[r²SCAN] one added water molecule (whole or as two hydroxyls) in amorphous Ga-Zn oxide (Ga:Zn = 1:5) (remark: a learned potential made the glass; not checked against measurements, and a related check on crystals missed): standard deviation over sites beside voids of the energy as two hydroxyls less that as the whole molecule = 0.48 eV
[r²SCAN] one added water molecule (whole or as two hydroxyls) in amorphous InGaZnO4 (cooled at 270 K/ps) (remark: a learned potential made the glass; not checked against measurements, and a related check on crystals missed): standard deviation over sites beside voids of the energy as two hydroxyls less that as the whole molecule = 0.37 eV
[r²SCAN] one added water molecule (whole or as two hydroxyls) in amorphous In-Zn oxide (In:Zn = 1:1) (remark: a learned potential made the glass; not checked against measurements, and a related check on crystals missed): standard deviation over sites beside voids of the energy as two hydroxyls less that as the whole molecule = 0.43 eV
[HSE] one added water molecule (whole or as two hydroxyls) in amorphous In-Ga-Zn oxide (In:Ga:Zn = 4:1:1) (remark: a learned potential made the glass; not checked against measurements, and a related check on crystals missed): standard deviation over sites beside voids of the energy as two hydroxyls less that as the whole molecule = 0.35 eV
[HSE06 (relaxed in HSE06)] absorbed moisture (a single H2O, molecular or as two -OH groups) in amorphous indium-gallium-zinc oxide with a metal atom ratio of 1:3:6 (remark: a learned potential made the glass; not checked against measurements, and a related check on crystals missed): standard deviation over sites beside voids of the energy as two hydroxyls less that as the whole molecule = 0.36 eV
[DD-PBE0] one added water molecule (whole or as two hydroxyls) in amorphous In-Ga-Zn oxide (In:Ga:Zn = 3:2:1) (remark: a learned potential made the glass; not checked against measurements, and a related check on crystals missed): standard deviation over sites beside voids of the energy as two hydroxyls less that as the whole molecule = 0.38 eV
[DD-PBE0] absorbed moisture (a single H2O, molecular or as two -OH groups) in amorphous indium-gallium-zinc oxide with a metal atom ratio of 4:2:3 (remark: a learned potential made the glass; not checked against measurements, and a related check on crystals missed): standard deviation over sites beside voids of the energy as two hydroxyls less that as the whole molecule = 0.29 eV
[HSE06 (relaxed in HSE06)] one added water molecule (whole or as two hydroxyls) in amorphous In-Ga-Zn oxide (In:Ga:Zn = 2:1:2) (remark: a learned potential made the glass; not checked against measurements, and a related check on crystals missed): standard deviation over sites beside voids of the energy as two hydroxyls less that as the whole molecule = 0.25 eV